| Compound | Symmetry | Case | Method | Remark | Result | lab value |
|---|---|---|---|---|---|---|
| monoclinic C8 Mg1 Sr3 | Cm, No. 8 | - | HSE06 | - | calculated energy band gap 3.67 eV | - |
| cubic Mo1 Nb4 Ta3 | Im-3m, No. 229 | - | HSE06 | - | DOS within ~0.4 eV of EF 1.048 states/eV per atom; highest phonon frequency at q = 0 for the cell used in the calculation 211.6 cm-1; alloy formation enthalpy from the Im-3m parent compounds Ta3Mo5 and Ta3Nb5 23.31 meV atom⁻¹ | - |
| Ba2Mg3Pt2 | C2/m | (110) surface, 4.0 Å film | PBEsol | - | DOS within ~0.2 eV of EF 0.579 states/eV per atom | - |
| orthorhombic Cs1 K2 Li3 O12 Se3 | Imm2, No. 44 | - | PBEsol | - | average ε∞ 2.299; n∞ (orientational average) 1.516 | - |
| monoclinic Ag2 Mg1 S2 Si1 Te2 | C2, No. 5 | - | PBEsol | - | calculated energy band gap 1.01 eV | - |
| (100) monoclinic Mo1 Ta5 surface | C2/m, No. 12 | 9.8 Å film | r²SCAN+SOC | - | WF 3.79 eV | - |
| alpha-TiCr2 | - | - | rMS-RPBEl | - | DOS within ~0.4 eV of EF 0.642 states/eV per atom | - |
| PbBi2S4 | R-3m | sheet, 2 layers | HISS+SOC | - | ionization energy 6.79 eV | - |
| triclinic C2 Ge5 Si6 Sn1 | P1, No. 1 | substitutional As on the Ge site (site 1 of 5), 1 in 10 | r²SCAN+SOC | doubtful: it includes the strain energy of another functional's geometry | energy of substitution 0.31 eV | - |
| monoclinic Fe3 Li4 Nb1 O12 | P2, No. 3 | neutral missing Fe atom (site 3 of 3), 40-atom cell | PBEsol+DMFT | not the ground state | highest long-lived on-site d-electron moment in the paramagnetic (PM) phase 2.772 μB; max. d-shell μ_inst 3.057 μB | - |
| (110) tetragonal ordered BaSe0.5Te0.5 surface | P4/mmm, No. 123 | 10.1 Å film | PBEsol | - | surface energy σ 0.29 J/m^2 | - |
| monoclinic Te4 V1 Zr1 | P2/m, No. 10 | - | PBEsol+DMFT | - | highest long-lived on-site d-electron moment in the paramagnetic (PM) phase 1.540 μB; max. d-shell μ_inst 2.307 μB; QP mass enhancement 2.485 | - |
| tetragonal B1 La1 N1 Pt1 | P4/nmm, No. 129 | - | TM | - | DOS within ~0.4 eV of EF 0.311 states/eV per atom | - |
| triclinic Ge1 H2 K3 N1 O3 | P-1, No. 2 | - | LDA | - | calculated widest gap in the density of states around EF 3.130 eV; calculated gap between the highest occupied and lowest unoccupied levels 3.130 eV | - |
| rhombohedral Al2 W5 | R-3m, No. 166 | - | r²SCAN+D3(BJ) | - | cell volume per atom 15.4 Å³ per atom | - |
| hexagonal Ge2 Rh3 Zr1 | P6_3/mmc, No. 194 | substitutional Ga on the Ge site, 1 in 12 | optB86b-vdW | - | DOS within ~0.4 eV of EF 0.364 states/eV per atom | - |
| orthorhombic Au5 O2 Rb7 | Immm, No. 71 | neutral missing O atom, 28-atom cell, from the pure elements | SevenNet-l3i5 (machine-learned potential) | doubtful: a label or description may not fit the structure that was computed | defect formation enthalpy ΔHf 2.93 eV | - |
| Ca2PtGe3 | P6/mmm | Ga substituting for Ge, 1 in 12 | PBEsol | - | DOS within ~0.4 eV of EF 0.329 states/eV per atom | - |
| (001) orthorhombic Nb1 Ta5 W6 surface | Immm, No. 71 | 13.6 Å film | PET-MAD-S 1.6 (machine-learned potential) | - | surface energy σ 3.03 J/m^2 | - |
| tetragonal Ge1 Mg1 P2 | I-42d, No. 122 | substitutional vanadium on the Mg site, 1 in 8 | PBEsol | doubtful | calculated widest gap in the density of states around EF 0.227 eV | undoped Ge1 Mg1 P2 (sphalerite, F-43m): band gap 2.0 eV |
| (110) orthorhombic Al1 O1 Ti3 surface | Cmcm, No. 63 | 5.8 Å film | HSEsol | - | calculated energy band gap 0.00 eV | - |
| (11-20) trigonal Cu2 Ga2 Sc1 Y1 surface | P-3m1, No. 164 | 6.4 Å film | HSE06 | - | calculated energy band gap 0.00 eV | - |
| Rb4SSe | R-3m | - | PET-MAD-S 1.6 (machine-learned potential) | - | bulk elastic modulus 16 GPa | - |
| (110) tetragonal Co1 Ni1 Sb2 Zr2 surface | I-42d, No. 122 | 4.3 Å film | HISS | - | calculated energy band gap 0.00 eV | - |
| trigonal Pt2 S1 Se7 Zr2 | P3m1, No. 156 | substitutional P on the Se site (site 3 of 7), 1 in 21 | r²SCAN+D3(BJ) | - | lattice parameter a 3.727 Å; lattice parameter c 22.21 Å; ⟨d⟩ from the doped site to its 3 NNs 2.533 Å; atomic volume change ΔΩ/Ω0 -1.950 % | - |
| Zr3InC | C2/m | (110) surface, 8.4 Å film | r²SCAN+SOC | - | WF 3.41 eV | - |
| cubic H6 Ir1 Na1 Ra1 | F-43m, No. 216 | neutral missing Ra atom, 36-atom cell, from the pure elements | r2SCAN | - | defect formation enthalpy ΔHf 8.37 eV | - |
| (110) tetragonal Hf2 Pt1 V1 surface | P4/mmm, No. 123 | 6.9 Å film | optB86b-vdW | - | WF 4.26 eV | - |
| Ba2CuGa7 | Cmm2 | Si substituting for Ga (site 1 of 5), 1 in 21 | BEEF-vdW | doubtful | DOS within ~0.4 eV of EF 0.343 states/eV per atom | - |
| NaAcFeH6 | P3m1 | neutral H vacancy (site 1 of 2), 27-atom cell | r2SCAN | - | net spin magnetic moment per cell 1 μB; largest atomic spin magnetic moment 0.465 μB | - |
| (11-20) trigonal O6 Os2 Sr1 surface | P-31m, No. 162 | 10.6 Å film | r²SCAN+D3(BJ)-ATM | doubtful: the cells may differ in a second way, such as a distortion that only some of them made, so their differences needn't come from the stated change | electron affinity 4.56 eV | - |
| Zr5Te6 | P-3m1 | Bi substituting for Zr (site 2 of 4), 1 in 15 | r²SCAN+SOC | - | DOS within ~0.4 eV of EF 0.559 states/eV per atom | - |